an extra Mo atom in organosilicate glass (SiCOH) with one methyl group to each Si (charge 0, mean over cells' lowest sites) was studied in r²SCAN (remark: this method missed its lab check; the glass is a bond-switching model), where its nearest-neighbor distance of Mo equals 1.74 Å.

Within r²SCAN, an extra Mo atom in hydrogenated amorphous silicon carbide (SiC:H) with 42% H (charge +2, mean over cells' lowest sites) (remark: this method missed its lab check; the glass is a bond-switching model) is found to have a nearest-neighbor distance of Mo of 1.74 Å.

Mo on Cu's site at the 1/2⟨110⟩ 60° dislocation in Cu in Fm-3m (Burgers vector 1/2⟨110⟩, line along ⟨110⟩, glide plane (111), one defect per 7.6 Å of line) was studied in GGA-PBEsol, where its nearest-neighbor distance of Mo in the bulk equals 2.54 Å and its q_Löwdin(Mo), bulk equals -0.56 e.